Calculated properties

## adsorbed CH2 species on the N-terminated (10-11) facet of ε-phase TaN
rev-vdW-DF2 results
shortest bond from adsorbate C to surface Ta: 2.14 Å
shortest bond from adsorbate H to surface Ta: 2.06 Å
longest C-H bond length within the adsorbate: 1.16 Å